DFT results

| Compound | Case | Functional | Remark | Segregation energy from its most stable site in bulk NiSi (negative if bound) [eV] |
|---|---|---|---|---|
| C_i at the asymmetric 104° (2 -3 5)/(-1 0 -1) GB in NiSi (MnP type) | site ranked 3 of 147 from the most stable by a learned potential, 0.79 solute atoms per nm² | DFT-PBEsol | not checked against measurements; may depend on the cell's size | -1.58 |